- monoclinic HfO2, zirconium–yttrium defect pair (Zr_Hf–Y_Hf): HSE06 hybrid DFT binding energy (positive if they attract) (Y_Hf(0) + Zr_Hf(0) → Y_Hf–Zr_Hf(0)) 0.01 eV, binding energy (positive if they attract) (Y_Hf(-1) + Zr_Hf(0) → Y_Hf–Zr_Hf(-1)) 0.02 eV